DFT results

Pb₃SnSe₄ [R3̄m] / TPSSh / theoretical bandgap energy 0.47 eV
In₂GaSbAs₂ [Imm2] / GW (G0W0 from r2SCAN) / theoretical bandgap energy 0.50 eV